First-principles data

At the DFT (PBEsol) level, CdZn₃SeTe₃ in Pmm2, No. 25 (remark: without LO-TO splitting) shows a highest optical phonon frequency at Γ of 202 cm-1. At the r2SCAN+rVV10 level, TaS2 in R-3m shows an a of 3.365 Å, a c-axis lattice parameter of 18.22 Å, a density ρ of 6.834 g/cm3, an average distance from each atom to its closest neighbor of 2.467 Å and a Ta–neighbour distance averaged over the 6 closest atoms of 2.467 Å. Experiment gives TaS2 (hexagonal, P63/mmc) a density of 6.86 g/cm³.